amorphous In-Zn-O with In:Zn = 1:1, O atom (bonded to 3 In and 1 Zn; 2.37 Å from the defect) at an O vacancy with one H 4.6 Å away (charge -1; as H on metal; the missing O was bonded to 3 In and 1 Zn; the metals nearest to the vacant site are In at 1.7 Å, In at 2.3 Å, In at 2.5 Å, In at 2.5 Å and Zn at 3.5 Å) by HSE06 on r2SCAN geometries (remark: such values missed their lab check; a learned potential made the glass; it may ionize in a larger cell; metals trap two of the electrons, and in HSE06 such forms are almost never as stable as charge +1) => ¹⁷O C_Q -2.81 MHz
bare Re(0001) facet, reaction N2H4 → NH2* + NH2* (dissociative adsorption), 1.05 nm² surface cell by RPBE//r2SCAN+rVV10 (remark: r2SCAN+rVV10 missed its lab check on barriers) => Ea (relative to the adsorbed state) 0.28 eV, apparent barrier referenced to separated reactants -0.41 eV, reverse activation energy 2.06 eV
reaction MoCp(CO)2(NO)* → MoCp(CO)(NO)* + CO* on Mo(110) precovered with 6.8 O per nm², surface cell area 1.75 nm² by harmonic transition-state theory on RPBE//rev-vdW-DF2 (remark: the barrier may be too high, as the path starts above the reactants' lowest state; may be too fast, as any rise to the separated fragments isn't counted) => log10 of the reactive sticking coefficient at 300 °C, neglecting site blocking by the layer 0.0
otherwise H-terminated Si(111), band of the symmetric Si-Cl stretch of Cl bonded to Si (mixed with the Si-Si stretch of SiH bonded to two Cl and Si; one mode per cell) at the reacting site after the step SiHCl3(g) → SiHCl2* + Cl* (at two neighbouring top atoms (bare Si and bare Si)), cell area 1.2 nm² by rev-vdW-DF2 (remark: the product may have lower forms) => harmonic normal-mode frequency 520 cm⁻¹
amorphous Ga-Zn-O with Ga:Zn = 5:1, O atom (bonded to 2 Ga and 1 Zn; 3.95 Å from the defect) at interstitial H (charge -1; as H on metal; nearest metals Ga at 1.6 Å, Ga at 2.7 Å, Ga at 3.2 Å, Ga at 3.2 Å and Zn at 3.4 Å) by LAK on r2SCAN geometries (remark: such values missed their lab check; a learned potential made the glass; usually not the lowest form at this charge; includes a lasting rearrangement of the glass) => ¹⁷O C_Q 5.22 MHz
P21/c-phase ZrO2 with 6.25% of the cation sites taken by La and 3.12% of the anion sites taken by Cl, σ = 0, single SQS configuration, Zr30La2O62Cl2 by r2SCAN+rVV10 (remark: not checked against measurements) => mean high-frequency relative permittivity 4.95
interstitial H near the interface of amorphous La2O3 on amorphous HfO2, 2.6 Å into the amorphous HfO2 from interface 1, bonded to 1 O at charge +1, bonded to 1 Hf + 2 La at charge -1 by DFT-HSE06 (remark: one site in one model) => total spin magnetization in charge state +1 0.00 μB, shortest bond length of the H atom, to O, charge state +1 0.973 Å, intrinsic atomic orbital charge, H atom, q = +1 0.38 e
amorphous In-Ga-Zn oxide (In:Ga:Zn = 4:2:3), O atom (bonded to 3 In; 2.49 Å from the defect) at an O vacancy (charge +2; the missing O was bonded to 4 In; nearest metals In at 2.3 Å, In at 2.5 Å, In at 2.6 Å, Zn at 3.2 Å and In at 3.4 Å) by DFT-r2SCAN (remark: not checked against measurements; a learned potential made the glass; without the cell's charged background, about 0.2 eV higher per unit of positive charge; with the core hole its sign may differ) => initial-state O 1s core-level binding energy shift relative to the O average in the defect-free film -0.14 eV, initial-state oxygen 1s core-electron binding energy minus that of the same atom without the defect 0.34 eV
acac overlayer on the (111) face of platinum, 1.29 nm² cell, acac: acetylacetonate by optB88-vdW//rev-vdW-DF2 (remark: not checked against measurements; at best metastable in rev-vdW-DF2) => average formation energy per adsorbate at a coverage of 6.2 nm⁻², relative to gas-phase CH4, H2O and H2 5.67 eV
pristine RuAl (110) facet, N atom (bonded to 2 C and Ta; one of 3 alike) of intact adsorbed Ta(NMe2)5, adsorbed at an areal density of 1.00/nm² by RPBE ΔSCF on r2SCAN+rVV10 geometries (remark: not checked against measurements; at best metastable, as a reacted form is lower) => core-level N 1s binding-energy shift (relative to N bonded to 2 C and Ta in gaseous Ta(NMe2)5, a mean over 5 such atoms, after adding the adsorbate-free surface's work function) -0.36 eV
H3O⁺-driven hydrolytic Si–O bond breaking in aqueous solution for Si(CH2NH2)(OH)2–OSiH3, a cluster model of a low-k film or silane monolayer, associative attack at 1 molar etchant, with 3 more water molecules included explicitly by ωB97M-V/C-PCM//B3LYP-D4 (remark: this method missed its lab check; in ωB97M-V/SMD it lies below a neighboring minimum, so is no barrier from that side) => Gibbs free energy of the first transition state (Si-O bond formation and 2 H transfers) relative to the separated reactants at 25 °C 24.8 kJ/mol, G(TS2) − G(separated reactants) for Si–O bond breaking with H transfer at 25 °C 26.8 kJ/mol
a 5-atom Co cluster on bare wurtzite ZnO(10-10), lowest form found, unreacted with the surface by DFT-PBEsol (remark: the same calculation in r2SCAN+rVV10 missed its lab check; rests on an intact structure that is metastable against reacting with the surface) => cluster binding energy per atom vs. separated adatoms on the surface (positive = bound) 0.95 eV, ΔE for detaching one adatom to infinite separation on the surface 1.61 eV, formation energy per atom relative to the bulk metal 1.84 eV, E_bind per atom, free-atom reference (positive = stable) 3.98 eV, fragmentation energy, N → 3 + 2 atoms, both fragments adsorbed 1.84 eV
reactant adduct in the vapor-phase protolysis step SiF3OH + H2O → SiF2(OH)2 + HF, singlet spin state by ωB97X-D3(BJ) => hydrogen–fluorine distance for the bond that the reaction forms 3.74 Å, H-F MBO (bond formed on reaction) 0.00
CH2CCC(ads) → CH2C(ads) + C2(ads) on mixed-terminated (Co/Si) CoSi2(110) by optB88-vdW//rev-vdW-DF2 (remark: not checked against measurements) => reaction energy for separately adsorbed reactants and products 0.60 eV
low-density a-InGaZnO4 model with ρ = 5.24 g·cm⁻³, In atom (neighbours O at 2.08, 2.11, 2.14, 2.20 and 2.32 Å; nearest metal Zn at 2.76 Å; 3.59 Å from the defect) at an O vacancy with one H 3.9 Å away (charge 0; as H on metal; the missing O was bonded to 1 In, 2 Ga and 1 Zn; the metals nearest to the vacant site are In at 2.0 Å, Zn at 2.3 Å, Zn at 2.4 Å, In at 2.6 Å and Zn at 3.5 Å) by LAK on r2SCAN geometries (remark: not checked against measurements; a learned potential made the glass; it may ionize in a larger cell; the isotropic part lacks core polarization; this form is never the stable one in HSE06) => isotropic hyperfine interaction with the indium-115 nucleus 253 MHz, weakest principal hyperfine coupling to the indium-115 nucleus 251 MHz, ¹¹⁵In hyperfine interaction along the principal axis of second-strongest coupling 252 MHz, largest-magnitude eigenvalue of the In-115 hyperfine matrix 255 MHz
amorphous Ga-Zn-O with Ga:Zn = 1:2, Ga atom (bonded to 5 O; 3.75 Å from the defect) at an O vacancy (charge 0; the missing O was bonded to 4 Zn; nearest metals Zn at 1.4 Å, Zn at 1.4 Å, Zn at 1.7 Å, Zn at 3.1 Å and Zn at 3.4 Å) by LAK on r2SCAN geometries (remark: such values missed their lab check; a learned potential made the glass) => ⁷¹Ga NMR quadrupolar coupling parameter C_Q 21.9 MHz
Cu diffusion along the coincidence interface of Ru(0001) with TiN(001), lattices matched 16:11 by surface cells, in-plane rotation 4.3°, TiN lattice strained to fit by 3.1% and -0.2% by RPBE (remark: the same calculation in r2SCAN missed its lab check; an idealized interface) => energy of Cu in the substitutional position above its ground-state configuration there 0.00 eV, energy of the Cu–vacancy pair on the Ru lattice sites above the Cu ground-state configuration there 0.40 eV
monoclinic As2Se3 (space group #14), potassium-for-arsenic substitution (K_As), site 4e (3 × Se, mean bond length 2.42 Å) by r2SCAN+rVV10 => Q_Bader(K), q = 0 0.80 e, Q_Bader(K), q = -2 0.78 e
2H-MoSe2 (P63/mmc) with Tc on 4.17% of the Mo sites (6.7×10²⁰ cm⁻³), bulk layered crystal, periodic array of neutral dopants, at the undoped r2SCAN+rVV10 lattice, site symmetry mm2, no spin-orbit coupling by LAK on r2SCAN+rVV10 geometries (remark: not checked against measurements; another form is close in energy, and other methods may prefer it) => mag. moment/dopant 1 μB, site-projected magnetic moment of Tc 0.55 μB, magnetic moment on the atoms neighboring Tc 0.07 μB
amorphous In-Zn-O with In:Zn = 2:1, O atom (neighbours Zn at 2.04 Å (which has 4 O), In at 2.17 Å (5 O), In at 2.18 Å (5 O), In at 2.50 Å (5 O); 2.21 Å from the defect) at an O vacancy (charge +2; the missing O was bonded to 3 In and 1 Zn; nearest metals Zn at 2.1 Å, In at 2.4 Å, In at 2.5 Å, In at 3.0 Å and Zn at 3.7 Å) by r2SCAN with half a core hole (remark: such values missed their lab check; a learned potential made the glass; includes a lasting rearrangement of the glass) => O K-edge onset energy relative to that of the same atom in the defect-free cell -0.07 eV, O K-edge XAS centroid shift vs. the same atom in the defect-free structure -0.14 eV
monoclinic HfO2 (space group #14), pair made of a tin-for-hafnium substitution and a tungsten-for-hafnium substitution (Sn_Hf–W_Hf), charge +1, spin 1/2, about C1 symmetry, nucleus: O with 1 W at 1.97 Å and 2 Hf at 2.10 to 2.17 Å, 1.97 Å from the atom with the most spin by DFT-HSE06 => ¹⁷O principal hyperfine coupling constant (smallest in magnitude) 5.20 MHz, intermediate-magnitude principal value of the ¹⁷O hyperfine tensor 6.73 MHz, ¹⁷O principal hyperfine coupling constant (largest in magnitude) -11.2 MHz, core-polarisation term of the isotropic ¹⁷O HFCC 2.42 MHz
cubic Sc2O3 (space group Ia-3), Ni on Sc's site, on the 8a site with 6 O neighbours at a mean 2.12 Å by DD-RSH-CAM => shortest Ni–O separation, defect charge +2 1.98 Å, distance of the Ni atom from the lattice site, charge +2 0.00 Å, shortest Ni–O separation, defect charge 0 2.03 Å, distance of the Ni atom from the lattice site, charge 0 0.00 Å, shortest Ni–O separation, defect charge -1 2.15 Å, distance of the Ni atom from the lattice site, charge -1 0.00 Å
gaseous InCl2I, name: dichloroiodoindium by G0W0@ωB97X-D3(BJ)//ωB97X-D3(BJ) (remark: not checked against measurements) => vertical ionization energy from occupied level 8 (counted from the HOMO, degenerate levels as one) 21.6 eV, vertical ionization energy from occupied level 9 (counted from the HOMO, degenerate levels as one) 24.3 eV, vertical ionization energy from occupied level 10 (counted from the HOMO, degenerate levels as one) 24.8 eV, vertical ionization energy from occupied level 11 (counted from the HOMO, degenerate levels as one) 26.4 eV, vertical ionization energy from occupied level 12 (counted from the HOMO, degenerate levels as one) 26.6 eV
gas-phase ligand-exchange reaction Ni(CH2CHCH2)2 + SiCl(CH3)3 → Ni(CH2CHCH2)Cl + Si(CH2CHCH2)(CH3)3 by transition-state theory with Eckart tunneling on ωB97M-V//ωB97X-D3(BJ) (remark: not checked against measurements) => base-10 logarithm of the high-pressure-limit probability of reaction per collision at 100 °C -21.8, base-10 logarithm of the high-pressure-limit probability of reaction per collision at 200 °C -18.4, base-10 logarithm of the high-pressure-limit probability of reaction per collision at 300 °C -16.2, base-10 logarithm of the high-pressure-limit probability of reaction per collision at 400 °C -14.6